Computed values

When monoclinic W4Nb3Mo (Cm, #8) ((001)-plane biaxial strain: +0.75%) is calculated with r2SCAN meta-GGA, the cell parameter a is 5.593 angstrom, the unit-cell edge length b is 9.128 angstrom, the cell parameter along the c axis is 5.536 angstrom, the mass density is 13.85 g/cm^3, the average nearest-neighbor distance is 2.748 angstrom and the minimum distance from W to its nearest neighbors is 2.743 angstrom. We ran HSEsol on rhombohedral Ba2Ir2Zn (R-3m, #166) and found that its DOS within ~0.2 eV of E_F is 0.427 states/eV per atom. We ran PBE0 on tetragonal Rb2CdCl2Br2 (I4/mmm, #139) (remark: without LO-TO splitting) and found that its top zone-centre optical mode is 221 1/cm. We ran EAM (force field) on NiCu2Al (I4/mmm) (remark: doubtful: it relaxed to a cell whose proportions differ from the given one's by over 8%; without LO-TO splitting) and found that its top zone-centre optical mode is 304 1/cm. When rhombohedral LiAuH2 (R-3m, #166) is calculated with DFT (PBEsol), the atomic volume is 10.0 Å^3/atom. We ran HSE06 hybrid DFT on cubic Hf3InB (Pm-3m, #221) (remark: without LO-TO splitting) and found that its top zone-centre optical mode is 638 1/cm. We ran rMS-RPBEl on orthorhombic Al5Sb3Te3 (Pmm2, #25) and found that its directional harmonic mean hole mass ⟨1/m_h*⟩⁻¹ is 0.792 m₀. We ran revTPSS on rhombohedral CsNa2RhCl6 (R-3, #148) (remark: doubtful: it includes the strain energy of another functional's geometry) and found that its enthalpy of formation is -1.42 eV atom⁻¹. When NbTiSiGe3 (C2) is calculated with r2SCAN meta-GGA, the DOS within ~0.2 eV of E_F is 0.314 states/eV per atom, the polarization-averaged intraband plasma energy is 4.261 eV and the direction-averaged ρλ is 19.16 10⁻¹⁶ Ω m². When V4WRu (Cmmm) is calculated with HSE06 hybrid DFT, the calculated E_g is 0.00 eV. We ran DFT-LDA on In2PbBr6 (R3) and found that its enthalpy of formation is -1.04 eV atom⁻¹. When rhombohedral H3OCl (R3m, #160) is calculated with HSE06+D3, the calculated E_g is 6.85 eV. When Pb2CdSe2Te (P3m1) is calculated with MACE-MPA-0 (machine-learned potential), the C44 is 18.99 GPa, the Poisson's ratio (Hill) is 0.329, the longitudinal sound speed in the polycrystalline material is 2.905 km s⁻¹, the S-wave velocity of the polycrystalline material is 1.467 km s⁻¹ and the Θ_D (elastic) is 158.3 K. We ran r2SCAN meta-GGA on Na2ZrO3 (C2/c) and found that its static k value is 7.3. When trigonal Zr2N (P-3m1, #164) is calculated with rev-vdW-DF2, the atomic volume is 16.2 Å^3/atom. We ran PET-OMAD-S (machine-learned potential) on hexagonal BaCuP (P-6m2, #187) and found that its Hill-averaged shear modulus G_H is 33.70 GPa, its Young's modulus (Voigt–Reuss–Hill average) is 85.02 GPa, its C11 is 114.8 GPa, its C12 is 36.24 GPa, its C13 is 33.77 GPa and its C33 is 99.05 GPa.